Computed values

DFT-r2SCAN predicts that Fe on Ni's site in Ni2Si [Pnma] (the lowest of the inequivalent sites, rich limits set by the pure elements or spontaneous vacancies, ignoring other compounds) (remark: not checked against measurements) has a heat of solution of bulk iron at the Ni-rich limit of 0.64 eV and a heat of solution of bulk iron at the Si-rich limit of -0.15 eV.

DFT-r2SCAN predicts that an extra Ag atom in amorphous La2Si2O7 (charge 0, mean over cells' lowest sites) (remark: not checked against measurements; a learned potential made the glass; the glass settled further in some cells) has a formation energy in the Ag-rich limit (bulk Ag reference) of 2.45 eV and a solution energy relative to an isolated Ag atom of -0.42 eV.